Simulation summary

With r2SCAN+rVV10, we obtain for (cyclopentadienyl)tris(dimethylamido)hafnium adsorbed on clean Cu(100) (1.01 nm² cell) (remark: crowded by its periodic images; the adsorbed molecule has a nearly broken bond) a shortest distance from the molecule's Hf to the surface's Cu of 2.77 Å, a shortest distance from the molecule's C to the surface's Cu of 2.15 Å, a shortest distance from the molecule's N to the surface's Cu of 2.24 Å, an elongation of the molecule's most stretched Hf-C bond on adsorption of 119 % and a net Bader charge of the adsorbed molecule of -0.01 e.